Simulation summary

We ran r²SCAN on In3GaAlN5 (space group R3m) and found that its softest optical mode frequency at q = 0 (negative if unstable) is 58.56 cm^-1.
When Zr3SSe5 (space group P3m1) is calculated with rVV10, the softest optical mode frequency at q = 0 (negative if unstable) is 21.42 cm^-1.
When Ba3Hf2O7 (space group I4/mmm) (+1.5% biaxial strain in the (100) plane) is calculated with r²SCAN+D3(BJ)-ATM, the softest optical mode frequency at q = 0 (negative if unstable) is 62.94 cm^-1, the average high-frequency dielectric constant is 4.144 and the zero-frequency electronic refractive index (directional average) is 2.036.
We ran HSE06 on InAl3SbAs3 (space group P3m1) and found that its softest optical mode frequency at q = 0 (negative if unstable) is 41.25 cm^-1.
When CuGeSbTe (space group R3m) (+2.4% shear strain between [0001] and [11-20]) is calculated with r²SCAN, the softest optical mode frequency at q = 0 (negative if unstable) is 42.37 cm^-1.
When aluminum diboride (space group P6/mmm) (-0.5% uniaxial strain along [0001]) is calculated with HISS, the softest optical mode frequency at q = 0 (negative if unstable) is 320.8 cm^-1.
When V4CrFe (space group P4/mmm) is calculated with HSE06, the softest optical mode frequency at q = 0 (negative if unstable) is 121.8 cm^-1.
When WNbRuNi (space group Pmmm) is calculated with PBEsol, the softest optical mode frequency at q = 0 (negative if unstable) is 110.3 cm^-1, the e-ph coupling constant is 0.511 and the electronic mean free path ℓ at 300 K is 6.090 nm.